crystal, system, method, remark, result
"silicon (100)-(2×1) whose dimers each hold one OH and one hydrogen, with all OH on the same side of the row", "etch step (*Si)2(*SiH)Si(OH) + HCl(g) → (*Si)(*SiH)SiCl(OH) + *SiH (HCl breaking the Si-Si back bond), simulation cell with a 1.18 nm² cross-section parallel to the surface", transition-state theory on rev-vdW-DF2//r²SCAN+rVV10, r2SCAN+rVV10 missed its lab check on barriers; a lower path may exist, "log10 of the rate of crossing the barrier in s⁻¹ (from the gas at 1 Torr, per free site, 25 °C) -24.8; log10 of the rate of crossing the barrier in s⁻¹ (from the gas at 1 Torr, per free site, 250 °C) -12.9; log10 of the rate of crossing the barrier in s⁻¹ (from the gas at 1 Torr, per free site, 600 °C) -6.5; log10 of the rate constant of crossing the barrier in s⁻¹ (from the adsorbed state, 25 °C) -23.0; log10 of the rate constant of crossing the barrier in s⁻¹ (from the adsorbed state, 250 °C) -7.5; log10 of the rate constant of crossing the barrier in s⁻¹ (from the adsorbed state, 600 °C) 0.8"
elementary step SiClCH₃* + * → CH₃* + SiCl* on Si-terminated NiSi₂(111), -, harmonic transition-state theory on RPBE//rev-vdW-DF2, -, "log10 of the forward rate constant in s⁻¹ (200 °C) -1.6; log10 of the forward rate constant in s⁻¹ (300 °C) 0.9; log10 of the forward rate constant in s⁻¹ (400 °C) 2.6; log10 of the backward rate constant in s⁻¹ (300 °C, per site at unit coverages) -0.5"